Computed values

Calculations on the (110) surface of TiGeSi (F222) (6.4 Å film) with LDA (remark: doubtful: it includes the strain energy of another functional's geometry) yield a surface energy γ of 1.82 J m⁻².
With PBEsol, we obtain for the Ta2Si(101) surface (I4/mcm, No. 140) (thickness t = 3.9 Å) (remark: doubtful: it includes the strain energy of another functional's geometry) a surface energy γ of 2.84 J m⁻².
Calculations on the RbKS3(100) surface (Cmc2_1, No. 36) (thickness t = 11.0 Å) with SCAN (remark: doubtful: it includes the strain energy of another functional's geometry) yield a surface energy γ of 0.31 J m⁻².
With PBE, we obtain for the TiCoCu2(110) surface (Pmmm, No. 47) (thickness t = 4.3 Å) (remark: doubtful) a surface energy γ of 1.62 J m⁻².
Calculations on the (11-20) surface of InAlAsSb (R3m) (6.6 Å film) with SCAN (remark: doubtful: it includes the strain energy of another functional's geometry) yield a surface energy γ of 0.64 J m⁻².
With LDA, we obtain for the (001) surface of C49 TiSi2 (Cmcm) (3.6 Å film) (remark: doubtful: it includes the strain energy of another functional's geometry) a surface energy γ of 2.02 J m⁻².
Calculations on the TiCoSi(10-10) surface (P-62m, No. 189) (thickness t = 10.3 Å) with PBEsol yield a surface energy γ of 3.09 J m⁻².
Calculations on the Nb2AsP(010) surface (Imm2, No. 44) (thickness t = 5.2 Å) with PBEsol (remark: doubtful: it includes the strain energy of another functional's geometry) yield a surface energy γ of 2.73 J m⁻².
With PBEsol, we obtain for the (100) surface of PbSn4Se5 (I4/mmm) (4.2 Å film) a surface energy γ of 0.25 J m⁻².
With PET-OMat-S (machine-learned potential), we obtain for the (11-20) surface of Ga2Al3As3Sb2 (R3m) (4.2 Å film) a surface energy γ of 0.43 J m⁻².
With LDA, we obtain for the orthorhombic Mo2NiB2(010) surface (thickness t = 9.0 Å) a surface energy γ of 3.57 J m⁻².
Calculations on the AlWMo(100) surface (I4mm, No. 107) (thickness t = 8.1 Å) with PBEsol yield a surface energy γ of 3.07 J m⁻².